First-principles data

r²SCAN+rVV10 run on borophosphosilicate glass (BPSG) with 3 B and 2 P atoms per 14 Si atoms (Si₂₈B₆P₄O₇₅ cell), one Xe atom, static, min.-energy site, 1 cell, d(center–nearest atom) = 2.95 Å in pristine glass, min. contact d(Xe···O) = 3.18 Å (remark: the glass is a bond-switching model) finished: QTAIM charge of Xe = 0.04 e, max. atomic displ. (host atoms) = 0.26 Å, glass deformation energy E_def = 0.07 eV
r²SCAN+rVV10 run on amorphous SiO2 of low density, one Xe atom, at one cell's lowest site, centred 3.6 Å from the nearest atom of the undisturbed glass, closest contact Xe to O 3.62 Å, at rest (remark: the glass is a bond-switching model) finished: QTAIM charge of Xe = 0.02 e, max. atomic displ. (host atoms) = 0.02 Å, glass deformation energy E_def = 0.00 eV
r²SCAN+rVV10 run on hydrogenated a-SiC containing 42 atom % H (Si₄₀C₄₄H₆₀ supercell), one Xe atom, static, min.-energy site, 1 cell, d(center–nearest atom) = 2.2 Å in pristine glass, min. contact d(Xe···H) = 2.53 Å (remark: the glass is a bond-switching model) finished: QTAIM charge of Xe = 0.04 e, max. atomic displ. (host atoms) = 0.34 Å, glass deformation energy E_def = 0.23 eV
r²SCAN+rVV10 run on a-SiCN:H (21 at.% H, Si₄₆N₃₂C₂₆H₂₈), one Xe atom, transition state of the bottleneck hop in one glass model, through a ring of 9 Si, 4 C and 5 N, centred 1.3 Å from the closest atom of the undistorted host, tightest contact 2.36 Å from guest Xe to host H (remark: the glass is a bond-switching model) finished: QTAIM charge of Xe = 0.05 e, max. atomic displ. (host atoms) = 1.65 Å, glass deformation energy E_def = 2.66 eV
r²SCAN+rVV10 run on porous organosilicate glass (SiCOH) with two methyl groups to three Si (modelled as Si27C18O45H54), one Xe atom, at one cell's bottleneck, centred 2.98 Å from the nearest atom of the undisturbed glass, closest contact Xe to H 3.35 Å, at the transition state (remark: the glass is a bond-switching model) finished: QTAIM charge of Xe = 0.01 e, max. atomic displ. (host atoms) = 0.52 Å, glass deformation energy E_def = 0.02 eV
r²SCAN+rVV10 run on amorphous SiOCN with 11 at.% H (Si₄₀O₄₀N₁₈C₁₀H₁₄ model), one Xe atom, static, min.-energy site, 1 cell, d(center–nearest atom) = 2.95 Å in pristine glass, min. contact d(Xe···H) = 2.97 Å (remark: the glass is a bond-switching model) finished: QTAIM charge of Xe = 0.02 e, max. atomic displ. (host atoms) = 0.97 Å, glass deformation energy E_def = 0.00 eV